DFT results

ThCr2Si2-type Co2LaSi2 / r2SCAN / elastic shear modulus: 75 GPa / Young modulus: 184 GPa
TaK3O4 (Pnma, orthorhombic) / r2SCAN / net magnetization: 0.00 μ_B/atom
Zr3Ta2Zn3C (P63/mcm), (11-20) surface / PBEsol / WF: 4.29 eV
MoMnN2 (Pbcm, orthorhombic) / r2SCAN / heat of formation: -0.64 eV per atom
Sn2ZrHf2N2 (P6_3/mmc, hexagonal) / r2SCAN / average volume per atom: 16.6 Å³/atom
FeMg12O13 (R-3, rhombohedral) / r2SCAN+U / heat of formation: -2.92 eV per atom
IrTi11O24 (P2, monoclinic) / r2SCAN+U / average volume per atom: 10.3 Å³/atom
Ta3O7Br (Cmcm, orthorhombic) / r2SCAN / net magnetization: 0.00 μ_B/atom